| Crystal | System | Method | Remark | Result |
|---|---|---|---|---|
| surface step CH3C(C)OH* + O* → CH3C(C)O* + OH* on the (0001) face of ruthenium | - | rev-vdW-DF2 | not checked against measurements | reaction energy (each species adsorbed separately) 0.53 eV |
| reaction CH2* → CH* + H* on Si-terminated ZrSi2(021) (axes c < a < b) | - | optB88-vdW//rev-vdW-DF2 | not checked against measurements | reaction energy (each species adsorbed separately) -0.32 eV |
| the reaction Al(C2H5)F2* → Al(C2H5)F* + F* on Al-terminated Al3Ti(110) | - | RPBE//rev-vdW-DF2 | this method puts whole depositions too far uphill | reaction energy (each species adsorbed separately) 0.41 eV |
| the reaction MoOI2* → MoOI* + I* on Si-terminated Mo3Si(110) | - | rev-vdW-DF2 | this method puts whole depositions too far uphill | reaction energy (each species adsorbed separately) 0.27 eV |
| CH2OH* → CH2* + OH* on Al/Sc-terminated Al3Sc(111) | - | RPBE//rev-vdW-DF2 | not checked against measurements | reaction energy (each species adsorbed separately) -1.72 eV |
| reaction CuI* + Al* → AlI* + Cu* on Cu(111) | - | RPBE//rev-vdW-DF2 | this method puts whole depositions too far uphill | reaction energy (each species adsorbed separately) -0.66 eV |
| bare TiN(100) surface | reaction Ta(NMe2)5 → C10H29N5Ta* + H* (by C-H scission, with the H going to the surface's N; Ta(NMe2)5 = pentakis(dimethylamido)tantalum), A = 1.16 nm² per cell | rev-vdW-DF2//r2SCAN+rVV10 | not checked against measurements | reaction energy (from the separated reactants to the adsorbed products) -0.73 eV |
| clean TiO2-terminated (001) surface of tetragonal SrTiO3 | etch step *OH + *OH → *O + H2O(g) (H2O forming from OH and a neighbouring OH; once the site has reacted with 2 HBr), surface area of 1.21 nm² per cell | ωB97M-V//r2SCAN+rVV10 | not checked against measurements; the initial surface may have a lower form | reaction energy (to the separated products) 2.22 eV; reaction energy (to the adsorbed products, before desorption) 0.86 eV |
| the reaction CH3CCH* → CH2CCH* + H* on Al-terminated RuAl(100) | - | optB88-vdW//rev-vdW-DF2 | not checked against measurements; the program warned about an electronic state | reaction energy (each species adsorbed separately) 0.10 eV |
| CCHCHCHC* → CHCHC* + CHC* on Si-terminated NiSi2(111) | - | RPBE//rev-vdW-DF2 | not checked against measurements; the surface itself rearranges | reaction energy (each species adsorbed separately) 0.32 eV |
| *SiH3OCH3 → *SiH2OCH3 + *H on TaSi2(10-12) (Si-terminated) | - | RPBE//rev-vdW-DF2 | not checked against measurements; the surface itself rearranges | reaction energy (each species adsorbed separately) -0.45 eV |
| scission of CH3C(C)O* into CH3CC* and O* on Si-terminated MnP-type RhSi(011) (cell axes ordered b < a < c) | - | RPBE//rev-vdW-DF2 | not checked against measurements | reaction energy (each species adsorbed separately) 0.74 eV |
| bare Mo(110) surface | reaction Cl* + SiMe3* → SiMe3Cl (ligand's removal by a reducing agent's fragment; following SiMe3Cl → SiMe3* + Cl*; the grafted Si is bonded to three Mo of the surface), A = 1.12 nm² per surface cell | rev-vdW-DF2//r2SCAN+rVV10 | not checked against measurements | reaction energy (to the separated products) 2.35 eV; reaction energy (to the adsorbed products, before desorption) 1.69 eV; desorption energy of the gaseous product 0.66 eV |
| dissociation of adsorbed C2H6 into adsorbed C2H5 and H on the Al/Rh-terminated RhAl(110) surface | - | optB88-vdW//rev-vdW-DF2 | not checked against measurements | reaction energy (each species adsorbed separately) 0.40 eV |
| bare W(110) | reaction Mo(NMe2)4 → Mo(NMe2)3* + NMe2* (Mo(NMe2)4 = tetrakis(dimethylamido)molybdenum) at a full inhibitor layer of butanethiol (bound by BuSH → C4H9* + S* + ½ H2; 2.7 per nm²), less one molecule per cell,, 1.48 nm² cell | optB88-vdW//r2SCAN+rVV10 | not checked against measurements; the inhibitors move aside, over an unknown barrier | reaction energy (from the separated reactants to the adsorbed products) -2.24 eV |
| the reaction ScI3* → ScI2* + I* on Sc/Si-terminated ScSi(010) (axes c < a < b) | - | rev-vdW-DF2 | this method puts whole depositions too far uphill; the program warned about an electronic state | reaction energy (each species adsorbed separately) 0.47 eV |
| dried amorphous SiO2, with strained, exposed Si and 1.4 free OH per nm² | reaction MoOCl4 → MoOCl3* + Cl*, 1.45 nm² cell | ωB97M-V//r2SCAN+rVV10 | not checked against measurements; one patch of a glass that a learned potential made; the slab has a lower form | reaction energy (from the separated reactants to the adsorbed products) -3.06 eV |
| Si22C22O33H66 model of organosilicate glass (SiCOH) with a methyl-to-silicon ratio of 1 | reaction Si-CH3 + HCl → Si-Cl + CH4 of one molecule with one Si-CH3 bond, one bond chosen for a low TS, 1.85 Å long, coordination 2 O + 2 C at the attacked Si and 3 H + 1 Si at the leaving C, angles to the bond at that C 111°, 111°, 113° | r2SCAN on r2SCAN+rVV10 geometries | the same calculation in r2SCAN+rVV10 missed its lab check on reaction energies; the glass is a bond-switching model | reaction energy (from the free gas and the empty glass, with the by-product removed to the gas, negative if favourable) -1.17 eV |
| reaction Co(acac)3* + H* → Co(acac)2* + Hacac* on Al/Co-terminated CoAl(110) | Hacac: acetylacetone (enol), acac: acetylacetonate | r2SCAN+rVV10//rev-vdW-DF2 | this method puts whole depositions too far uphill; the slab's lower magnetic state isn't used | reaction energy (each species adsorbed separately) -0.38 eV |
| clean α-MoO3(010) surface | ligand transfer O* + NbCl5 → O-NbCl4* + Cl*, which hands Cl to a top Mo atom (originally bonded to 6 O), surface area of 1.29 nm² per cell | RPBE//r2SCAN+rVV10 | not checked against measurements; other bonds change too; the slab may be too thin | reaction energy (from the separated reactants to the product, at the best site found) 1.62 eV |
| decomposition of the HF adsorbate to F and H adatoms on rhodium (111) | - | RPBE//rev-vdW-DF2 | not checked against measurements | reaction energy (each species adsorbed separately) 0.13 eV |
| the reaction CHCHC* → C2H2* + C* on Mo/N-terminated β-Mo2N(001) | - | optB88-vdW//rev-vdW-DF2 | not checked against measurements | reaction energy (each species adsorbed separately) -0.98 eV |
| the reaction SiCl3F* → SiCl3* + F* on Si-terminated tetragonal WSi2(112) | - | r2SCAN+rVV10//rev-vdW-DF2 | not checked against measurements | reaction energy (each species adsorbed separately) -1.39 eV |
| reaction Al(CH3CH(CH3)O)(N(CH3)2)2* → Al(CH3CH(CH3)O)(N(CH3)2)* + N(CH3)2* on Al-terminated γ-TiAl(110) | - | rev-vdW-DF2 | this method puts whole depositions too far uphill | reaction energy (each species adsorbed separately) 0.14 eV |
| the reaction cyclo[CH(SiCl3)CHCHCHCH]* → (Cp)* + SiCl3* on Co/Si-terminated CoSi2(110) | - | r2SCAN+rVV10//rev-vdW-DF2 | not checked against measurements | reaction energy (each species adsorbed separately) -0.49 eV |
| amorphous Si3N4 film surface with NH2 and NH site densities of 4.3 and 4.3 nm⁻², respectively | reaction N-H* + Ru(EtCp)2 → N-Ru(EtCp)* + EtCpH (Ru(EtCp)2 = bis(ethylcyclopentadienyl)ruthenium) at a full inhibitor layer of acetic acid (bound by AcOH + NH2* → C2H3O2* + NH3; 4.3 per nm²), A = 1.16 nm² per cell | r2SCAN+rVV10 | not checked against measurements; its edge-sharing tetrahedra may be unusually reactive; one patch of a glass that a learned potential made; the slab has a lower form | reaction energy (from the separated reactants to the adsorbed products) 1.42 eV; reaction energy (from the separated reactants to the separated products) 2.21 eV |
| amorphous TiO2 with 4.1×10¹⁴ OH/cm² | reaction [C5H5N]H* + HfCl4 → [C5H5N]HfCl3* + HCl at a full inhibitor layer of pyridine (bound by pyridine + H* → C5H6N*; 1.4 per nm²), A = 1.46 nm² per cell | ωB97M-V//r2SCAN+rVV10 | not checked against measurements; one patch of a glass that a learned potential made; the reference layer relaxed to a lower form | reaction energy (from the separated reactants to the separated products) -1.39 eV |
| bare Pt(111) surface | reaction Hf(MeCp)2Me2 → Hf(MeCp)Me2* + MeCp* (Hf(MeCp)2Me2 = dimethylbis(methylcyclopentadienyl)hafnium), A = 1.07 nm² per cell | RPBE//r2SCAN+rVV10 | not checked against measurements; its electronic state is in doubt | reaction energy (from the separated reactants to the adsorbed products, with the surface annealed) -0.07 eV |
| SiHI2* → SiI2* + H* on the Si-terminated tetragonal MoSi2(112) surface | - | optB88-vdW//rev-vdW-DF2 | not checked against measurements; a pose with a barely broken bond is lower | reaction energy (each species adsorbed separately) -0.26 eV |
| hydrogenated amorphous carbon (a-C:H, 36 at.% H, C96H54 cell) | reaction C=C + HF → C(F)-CH of one molecule with one C=C bond, at one 1.34 Å bond picked for a low transition state, with the attacked C bonded to 3 C, and the double bond's other C to 1 H and 2 C at angles of 116° and 128° to the bond | PBE0-D3(BJ) on r2SCAN+rVV10 geometries | the same calculation in r2SCAN+rVV10 missed its lab check on reaction energies; the glass is a bond-switching model | reaction energy (from the free gas and the empty glass, negative if favourable) -0.70 eV |
| surface step CH3CC* + O* → CH2CC* + OH* on the (111) face of nickel | - | optB88-vdW//rev-vdW-DF2 | not checked against measurements | reaction energy (each species adsorbed separately) 0.43 eV |
| SiH3SiH2SiH2* → SiH3SiH2* + SiH2* on Si-terminated NbSi2(10-12) | - | rev-vdW-DF2 | not checked against measurements | reaction energy (each species adsorbed separately) -0.60 eV |